First-principles data

r2SCAN+D3(BJ) predicts that Y2CAt2 in P-3m1 has a theoretical density of 7.149 g/cm³, an average nearest-neighbor distance of 2.835 Å, an a-axis length of 3.903 Å, a c-axis length of 10.74 Å and a mean Y-site bond distance (CN = 3) of 2.600 Å.
DFT (PBEsol) gives Fe2Si in P4/mmm (spins ferromagnetic) a volume per atom of 10.5 Å^3/atom.